crystal; space group; system; functional; result
OsPtSi; Pnma, orthorhombic; -; DFT (r2SCAN); "mass density 15.16 g/cm^3; ΔE vs. competing phases 184 meV atom⁻¹; cohesive energy per atom 6.48 eV per atom; Fermi-level density of states 0.59 per eV per atom"
Nb4S2TaTe2; Cm, monoclinic; -; DFT (r2SCAN); "mass density 8.41 g/cm^3; ΔE vs. competing phases 55 meV atom⁻¹; cohesive energy per atom 5.59 eV per atom; Fermi-level density of states 0.52 per eV per atom"
Cd2SeS; Pmc21; -; r2SCAN+rVV10; E_f -0.75 eV per atom
AlIr2Sr2; C2/c, monoclinic; (111) facet; DFT (PBE); E_vac − E_F 2.47 eV